Calculated properties

| Crystal | Symmetry | Method | Magnetic moment [μB/atom] |
|---|---|---|---|
| U2Co3Al | R-3m, rhombohedral | r²SCAN | 0.50 |
| FeAl2Ge | Amm2, orthorhombic | r²SCAN | 0.00 |
| TaRe2C2 | P-3m1, trigonal | r²SCAN | 0.00 |
| Fe4Ni3PtSi16 | P4/mmm, tetragonal | r²SCAN | 0.00 |